Computed values

trigonal CaSn2Ge2 (P-3m1) / r²SCAN / formation energy: -0.19 eV/atom
rhombohedral AlBP2 (R3m), +1.6% uniaxial deformation along [0001] / HSE06@PBE / computed band gap: 1.06 eV